At the r2SCAN+rVV10 level, the reaction [C2H3O2]* + CoCp(CO)2 → [C2H3O2]Co(C5H5)(CO)* + CO (CoCp(CO)2 = dicarbonyl(cyclopentadienyl)cobalt) at a full inhibitor layer of acetic acid (bound by AcOH → C2H3O2* + ½ H2; 6.7 per nm²), less one molecule per cell, on bare (111) face of copper (surface cell area 1.48 nm²) (remark: its electronic state is in doubt) shows a reacting Co-O distance at the transition state of 2.00 angstrom and a reacting Co-C distance at the transition state of 2.87 angstrom.